- trigonal La₂ThN₃ (No. 164): DFT (PBE) magnetization M 0.00 μB/atom
- hexagonal RbNaCO₃ (No. 194): r2SCAN meta-GGA magnetization M 0.00 μB/atom